First-principles data

Al$_{2}$Ga$_{3}$P$_{2}$Sb$_{3}$ (R3m)
functional: r²SCAN
volume: 25.3 Å³ per atom

CdTlAsSe (R3m)
functional: mBEEF
energy of formation: -0.30 eV per atom

BeS$_{5}$Se$_{3}$Zn$_{7}$ (P3m1)
functional: PET-OMat-S+D3(BJ) (machine-learned potential)
remark: without LO-TO splitting
top optical phonon: 588 cm⁻¹

ordered MgS$_{0.25}$Se$_{0.75}$ (R3m)
functional: r²SCAN
lowest optical phonon at the zone centre (negative if imaginary): 44.68 cm⁻¹

CsSrF$_{3}$ (cesium strontium fluoride) (R3c), fixed CsBaF$_{3}$ cell
functional: evGW0@PBEsol
calculated smallest direct gap: 9.645 eV

CuScTe$_{2}$ (R3m)
functional: rMS-RPBEl
energy of formation: -0.82 eV per atom

RuSiTa (Cmcm), fixed TaCoSi cell
functional: r2SCAN+rVV10
density of states within about 0.2 eV of the Fermi level: 0.720 states/eV per atom

AlHfInZr (P4mm), fixed HfTiInAl cell
functional: HSEsol
density of states within about 0.2 eV of the Fermi level: 0.490 states/eV per atom
mean Fermi velocity: 5.397 10⁵ m/s

NbZrTi2N4 (Pmm2)
functional: mBEEF
density of states within about 0.2 eV of the Fermi level: 0.446 states/eV per atom

PtS$_{2}$Te$_{2}$Ti (P3m1)
functional: PBEsol+DMFT
largest lasting moment of a d shell in the paramagnet: 0.343 μB
largest instantaneous moment of a d shell: 1.466 μB
mass enhancement of the quasiparticles: 1.298

Ti (titanium) (P6/mmm), +1.2% uniaxial strain parallel to [1$\bar{1}$00]
functional: PBEsol
remark: without LO-TO splitting
top optical phonon: 223 cm⁻¹

B$_{2}$NP (I$\bar{4}$2d)
functional: PBEsol
energy of formation: -0.50 eV per atom

C$_{2}$Ge$_{3}$La$_{2}$SiW$_{4}$ (I4mm), +0.8% uniaxial strain parallel to [110]
functional: PET-MAD-S 1.6 (machine-learned potential)
remark: without LO-TO splitting
top optical phonon: 739 cm⁻¹

ordered AlP$_{0.6}$Sb$_{0.4}$ (Imm2)
functional: HSE06
calculated smallest direct gap: 0.927 eV

NbVW2 (F-43m)
functional: LDA
volume: 15.2 Å³ per atom

AuGeLiS$_{2}$Se$_{2}$Sr (P1)
functional: PBEsol
bulk modulus: 36 GPa